First-principles data

the Bethe-Salpeter equation (on r2SCAN's bands, from HSE06's gap) predicts that Ra3BiO3Br3 (Pnma) (gap: HSE06) has an optical gap (first bright exciton, based on the HSE06 fundamental gap) of 3.91 eV.